Simulation summary

When Y in place of Co at the interface of CoSi2(001) on Si(001), with half a plane of Co (0.84×10¹⁴ per cm²) is calculated with r2SCAN meta-GGA (remark: another sort of site lies lower; an idealized interface; this method failed its lab check), the dopant-induced shift of the electron Schottky barrier is -0.31 eV.

When a Hf₂Ni/ZnO (10-10) Schottky junction is calculated with r2SCAN meta-GGA, the γ_int is -5.01 J/m².

We ran r2SCAN+rVV10 on a cubic InSb (111)A/orthorhombic RuAl₂ (001) stack and found that its work of separation (WoS) is 1.91 J/m² and its shortest film–substrate distance is 2.62 Å.

When P3221 SiO2(10-10) on Fm-3m Rh(111) is calculated with r2SCAN+rVV10 (remark: an idealized interface; this method failed its lab check), the inverse interface capacitance (electronic response only) is -3.3 m²/F and the extra SiO₂-equivalent thickness with electronic screening only is -1.2 Å.